Within PET-OMat-S (machine-learned potential), Sc4InN5 in R-3m (+1% biaxial strain in the (0001) plane) is found to have an energy relative to the unstrained cell of 3.132 meV/atom and a mean in-plane stress, positive in tension of 4.180 GPa.